Calculated properties

Ta3Al2C [P4132], point defect Tl_Al, site fraction 1/16 | DFT-LDA (remark: doubtful: it includes the strain energy of another functional's geometry) | substitution energy 1.79 eV
Sc3Ni2In4 [P-6], point defect Pb_In (11-fold site), site fraction 1/12 | HSE06 hybrid DFT | substitution energy 0.31 eV
ordered Sn0.25Ge0.75O2 [C2], point defect Ga_Ge (site 2 of 2), site fraction 1/6 | DFT (PBEsol) | substitution energy 2.21 eV
Ti2GeO6 [C2/c], Fe substituting for Ge, 1 in 4 | r2SCAN meta-GGA (remark: doubtful: it includes the strain energy of another functional's geometry) | substitution energy 2.31 eV
Ba2Mg6Ge3 [P31m], point defect Si_Ge, site fraction 1/9 | SevenNet-0 (machine-learned potential) | substitution energy 0.50 eV
Sn3Ge5 [Pmm2], Al substituting for Sn (site 1 of 3), 1 in 12 | r2SCAN meta-GGA | substitution energy -0.09 eV
SrMgAuAg [R3m], point defect La_Sr, site fraction 1/13 | r2SCAN meta-GGA | substitution energy -0.01 eV
4H-carborundum [P63mc], point defect Au_Si (site 2 of 2), site fraction 1/16 | MACE-MPA-0 (machine-learned potential) | substitution energy 4.32 eV
HfTi2GeO8 [Cm], Bi substituting for Ti (5-fold site), 1 in 6 | DFT (PBEsol) | substitution energy 7.20 eV
Pd3Tl2Se2 [R-3m], point defect P_Se, site fraction 1/8 | DFT (PBEsol) | substitution energy 0.38 eV
TaPd [P4/nmm], point defect Pb_Ta, site fraction 1/16 | DFT (PBEsol) | substitution energy 1.17 eV
MnFeSi2 [P4/mmm], point defect Co_Fe, site fraction 1/8 | PET-OMat-S (machine-learned potential) | substitution energy -0.28 eV
Li7TaO6 [R3], point defect Cu_Li (site 1 of 3), site fraction 1/28 | HSE06 hybrid DFT (remark: doubtful: it includes the strain energy of another functional's geometry) | substitution energy 3.42 eV
Ca2AlGeAs [P-1], point defect Pb_As, site fraction 1/6 | DFT-LDA (remark: doubtful: it includes the strain energy of another functional's geometry) | substitution energy 2.29 eV
Ba2PbB6O12 [R-3], point defect Sr_Ba, site fraction 1/4 | DFT (PBEsol) | substitution energy 0.13 eV
aluminium diboride [P6/mmm], point defect Cu_Al, site fraction 1/8 | r2SCAN meta-GGA | substitution energy 0.54 eV
SnSi9 [Cm], In substituting for Si (site 4 of 5), 1 in 45 | DFT (PBEsol) (remark: doubtful) | substitution energy 0.92 eV
Ba2Nb5O9 [P4/mmm], point defect W_Nb (5-fold site), site fraction 1/10 | HSE06 hybrid DFT | substitution energy 2.29 eV
Cd3SSeTe [Cc], point defect Br_Te, site fraction 1/6 | r2SCAN meta-GGA | substitution energy 0.32 eV
Ir7Ga [Fm-3m], Al substituting for Ga, 1 in 4 | PET-MAD-S 1.6 (machine-learned potential) | substitution energy -1.09 eV
PdNiAu2Sn4 [P2/m], point defect Ge_Sn (6-fold site), site fraction 1/16 | r²SCAN+SOC (remark: doubtful: it includes the strain energy of another functional's geometry) | substitution energy 0.44 eV
Mg5Rh2Pt [Pbam], point defect Ni_Pt, site fraction 1/4 | HSE06 hybrid DFT | substitution energy 1.73 eV
Cd4HgS3Te2 [Cm], point defect P_Te (site 1 of 2), site fraction 1/6 | HSE06 hybrid DFT | substitution energy 1.60 eV
hexagonal yttrium sesquioxide [P-3m1], point defect Ta_Y, site fraction 1/18 | HSE06 hybrid DFT (remark: doubtful: it includes the strain energy of another functional's geometry) | substitution energy 5.57 eV